r2SCAN+rVV10 gives SiMe3(OMe) adsorbed on bare RuAl(110) (intact molecule, surface coverage 1.00 nm^-2) (remark: at best metastable, as a reacted form is lower in r2SCAN+rVV10) a shortest interfacial O-Ru bond, adsorbate O to substrate Ru of 2.34 Å, a maximum change in Si–O bond length upon adsorption of 0.042 Å, a maximum change in C–H bond length upon adsorption of 0.025 Å and a maximum change in C–O bond length upon adsorption of 0.022 Å.
DFT-r2SCAN predicts that a C vacancy near the interface of SiO2 on 4H-SiC(11-20) (5.3 Å past interface 2 into 4H-SiC, position bonded to 4 silicon atoms) (remark: one site in one model; a metastable level in HSE06; the same calculation in HSE06 missed its lab check) has a thermodynamic charge-state transition energy (0/-1) measured from the valence band top of 4H-SiC of 2.34 eV and a thermodynamic charge-state transition energy (-1/-2) measured from the valence band top of 4H-SiC of 2.37 eV.
rev-vdW-DF2 gives cleavage of CH3CH* into CH3* and CH* on PtSi(011) terminated by Si (axis convention b < a < c) (remark: this method missed its lab check) an E_a from the adsorbed reactant of 2.29 eV.
RPBE on r2SCAN geometries gives Rh substituting for Ti in amorphous Ti42C17N41 (unweighted average over sites) (remark: not checked against measurements; a learned potential made the glass; sites were chosen for an easy hop of the host's atom) a binding energy to a neighboring Ti vacancy (positive = attractive) of -0.01 eV, a barrier to jump into a neighbouring Ti vacancy of 1.00 eV and a difference in vacancy-mediated diffusion activation energy from Ti self-diffusion, taken as barrier difference less vacancy binding energy of -0.23 eV.
rev-vdW-DF2//r2SCAN+rVV10 predicts that methylsilane adsorbed on dimerized Si(100)-(2×1) surface saturated with one H atom per dimer atom (1.18 nm² surface unit cell) (remark: not checked against measurements) has a molecular E_ads, negative for exothermic adsorption of -0.25 eV.
ωB97M-V//r2SCAN+rVV10 predicts that Cl adatom on clean GaN(10-10) (at an adsorbate coverage of 1.01 per square nanometre) (remark: not checked against measurements) has an adsorption energy, negative when adsorption is favourable of -2.69 eV and a ΔE_ads relative to ½ Cl2(g) of -1.44 eV.
r2SCAN-D4//ωB97X-D3(BJ) predicts that gaseous GeH(OMe) (name: hydrido(methoxo)germanium) (remark: not checked against measurements) has a first vertical ionization energy of 9.17 eV, an adiabatic ionization potential of 8.60 eV, a vertical electron affinity (VEA) of 0.56 eV, an EA_ad of 0.78 eV and an anion vertical detachment energy of 0.91 eV.
HSE06 on r2SCAN geometries gives an O atom (neighbours Ga at 1.90 Å (which has 3 O), Zn at 2.00 Å (4 O), Zn at 2.04 Å (5 O), Zn at 2.04 Å (4 O); 2.76 Å from the defect) at an O vacancy (charge +1; the missing O was bonded to 1 Ga and 3 Zn; nearest metals Ga at 1.6 Å, Zn at 2.0 Å, Zn at 2.0 Å, Zn at 2.6 Å and Zn at 3.5 Å) in amorphous 1:3:6 indium-gallium-zinc oxide (remark: a learned potential made the glass; this form is never the stable one in HSE06) an atomic s spin population ρ_s in the PAW sphere of 0.005 electrons and a p component of the local spin magnetization in the PAW sphere of 0.045 electrons.